DFT results

| Formula | Symmetry | System | Method | Net magnetic moment [μB/atom] |
|---|---|---|---|---|
| TaVN2 (tantalum vanadium nitride) | P-6m2 | (11-20) surface plane, slab thickness = 4.3 Å | r²SCAN | 0.32 |